Cu diffusion along the (11-23)[1-100] symmetric tilt grain boundary in hcp Ru by RPBE (remark: the same calculation in r2SCAN missed its lab check) => relative energy of substitutional Cu, referenced to the most stable Cu state there 0.00 eV, E(Cu_Ru + V_Ru pair) − E(most stable Cu state there) 1.50 eV, energy difference between the Cu interstitial or interstitialcy and the most stable state of Cu there 1.34 eV